HfN [Fm-3m], free-standing 0.43 nm diameter [110] nanowire, 4 atoms per repeat, as Hf2N2
functional: RPBE on rescaled r2SCAN geometries
largest atomic magnetic moment: 0.32 μB
lowest atomic magnetic moment (negative if opposed to the largest): -0.32 μB
net sum of the atomic magnetic moments (per 4-atom cell): 0.00 μB

ScAl [Pm-3m], free-standing 0.24 nm thick (110) film, 1 atomic layer
functional: PBEsol on rescaled r2SCAN geometries
remark: the relaxation wasn't fully converged
largest atomic magnetic moment: 0.16 μB
lowest atomic magnetic moment (negative if opposed to the largest): 0.02 μB
net sum of the atomic magnetic moments (per 2-atom cell): 0.18 μB

cobalt [No. 194], (0001) cleavage through a layer of substitutional Hf on Co sites, Hf coverage 4.78 atoms nm⁻² or 1 per 4 primitive 1×1 cells, no net cell charge, cleavage through a 1.98 Å interlayer gap
functional: GGA-PBEsol
largest atomic magnetic moment (at a rigid opening of 2.2 Å): 1.81 μB
largest atomic magnetic moment (rigidly separated, far apart): 1.80 μB

tantalum arsenide [No. 109], freestanding 4.1-nm-thick (001)-oriented thin film, 28 atomic planes, top and bottom surfaces differ, upper one terminated by Ta
functional: RPBE on rescaled r2SCAN geometries
remark: the relaxation wasn't fully converged
largest atomic magnetic moment: 0.67 μB
lowest atomic magnetic moment (negative if opposed to the largest): -0.01 μB
net sum of the atomic magnetic moments (per 28-atom cell): 0.70 μB

OsAl [No. 221], suspended 0.45 nm diameter [110]-oriented nanowire, wire stoichiometry Al$_{3}$Os$_{2}$, 5 atoms in the 1D unit cell
functional: r²SCAN
remark: partly reconstructed from the ideal cut; magnetic here, unlike the bulk, perhaps spuriously
largest atomic magnetic moment: 0.32 μB
lowest atomic magnetic moment (negative if opposed to the largest): 0.02 μB
net sum of the atomic magnetic moments (per 5-atom cell): 0.53 μB

nickel [No. 225], suspended 0.87 nm diameter [110]-oriented nanowire, 14 atoms per period
functional: GGA-PBEsol
largest atomic magnetic moment: 0.71 μB
lowest atomic magnetic moment (negative if opposed to the largest): 0.68 μB
net sum of the atomic magnetic moments (per 14-atom cell): 9.68 μB

Rh [Fm-3m], cleavage on the (211) plane, cut between atomic planes 0.78 Å apart
functional: r²SCAN
remark: r2SCAN probably overstates the clean faces' magnetism
largest atomic magnetic moment (at a rigid opening of 1.4 Å): 0.53 μB
largest atomic magnetic moment (at a rigid opening of 1.9 Å): 0.69 μB
largest atomic magnetic moment (at a rigid opening of 2.6 Å): 0.76 μB
largest atomic magnetic moment (at a rigid opening of 3.6 Å): 0.79 μB
largest atomic magnetic moment (rigidly separated, far apart): 0.80 μB

cobalt monosilicide [No. 198], decohesion between adjacent (110) planes, B20 structure, split where atomic planes are 0.39 Å apart, Si exposed on either face
functional: r²SCAN
remark: r2SCAN probably overstates the clean faces' magnetism
largest atomic magnetic moment (at a rigid opening of 0.8 Å): 0.41 μB
largest atomic magnetic moment (at a rigid opening of 1.05 Å): 0.84 μB
largest atomic magnetic moment (at a rigid opening of 1.4 Å): 1.07 μB
largest atomic magnetic moment (at a rigid opening of 1.9 Å): 1.13 μB
largest atomic magnetic moment (at a rigid opening of 2.6 Å): 1.13 μB
largest atomic magnetic moment (at a rigid opening of 3.6 Å): 1.12 μB